First-principles data

crystal  space group  system  method  remark  result
wurtzite ZnO  P63mc  interstitial Pt  DD-RSH-CAM  a lower state may be missing; spin-orbit coupling matters here, and is left out; less sure for a partly filled d or f shell; the host's gap may be too wide; this method missed its lab check  transition level above valence band (+2/+1) 1.79 eV; transition level below conduction band (+2/+1) 2.15 eV; transition level above valence band (+1/0) 2.49 eV; transition level below conduction band (+1/0) 1.45 eV
indium phosphide  -  complex of C on the P site and a P-site vacancy, charge 0, C1 symmetry, local vibrational mode: the highest of 3, mainly a stretch of In-C  r²SCAN  -  share of the mode's kinetic energy (on the defect's C) 0.95; share of the mode's kinetic energy (on an In 2.17 Å from the defect's C) 0.03; angle of the motion from a ⟨100⟩ direction (for the defect's C) 23 degrees
Si4O5N2 on Si(001)  -  N atom (bonded to 3 Si at 1.70 to 1.74 Å; 2.4 Å from the defect's centre; 2.1 Å into the amorphous Si4O5N2 from the interface) at a Si dangling bond (backed by two N and one O) with added Cl (charge 0; 2.3 Å into the amorphous Si4O5N2 from the interface) in a stack  PBEsol ΔSCF on HSE06 geometries  atoms' shifts narrowly missed their lab check; one small model of the interface  core-level N 1s binding-energy shift (relative to the mean line inside the amorphous Si4O5N2 without the defect) -0.21 eV; initial-state part of the N 1s shift (relative to the mean line inside the amorphous Si4O5N2 without the defect) -0.03 eV; final-state (screening) part of the N 1s shift (relative to the mean line inside the amorphous Si4O5N2 without the defect) -0.18 eV
H_i defect in amorphous In-Si-Zn oxide, cation ratio In:Si:Zn = 3:1:2  -  145-atom sample no. 4  r²SCAN  a learned potential made the glass; not checked against measurements  mean energy over all O sites, relative to the most stable form found (charge +1) 0.84 eV; standard deviation of the energy over all O sites (charge +1) 0.43 eV
niobium disilicide  P6_222  one B atom captured by the Nb monovacancy, B next to 4 Si  r²SCAN  -  shortest B-Si distance 1.99 Å; distance of B from the nearest ideal Si site (an occupied one) 1.67 Å; distance of B from the nearest vacated Nb site 2.7 Å
ferroelectric o-phase (Pca21) Hf0.5Zr0.5O2 (001) layer between two grounded Mo (110) contacts  -  8 cation planes thick, ordered alloy, bcc Mo strained to fit the film, abrupt single-domain model, polarization counted from cubic fluorite, with Zn in place of all the outermost cations and 1 O removed for each outermost cation at its top interface, polarized toward the top interface  LDA on r2SCAN+rVV10 geometries  not checked against measurements; the film became distorted at an interface  out-of-plane electric field in the film (negative if it opposes the polarization) 0.3 MV/cm
surface reaction PtF2(ads) + H(ads) → PtF(ads) + HF(ads) on Pt(111)  -  -  rev-vdW-DF2  this method missed its lab check; the path may rise further; only an estimate, as no saddle converged  activation barrier from the separately adsorbed reactants 0.19 eV
SiHI2 adsorbed on Si-terminated IrSi(011) (axes b < a < c) precovered with 8.3 I per nm²  -  1.57 nm² cell  rev-vdW-DF2  the layer rearranges into a higher form than its reference, and a lower one may exist; an adsorbed state may be short-lived  shortest bond from adsorbate Si to surface Si 2.54 Å; longest I-Si bond length within the adsorbate 2.55 Å; Si-H bond length within the adsorbate 1.49 Å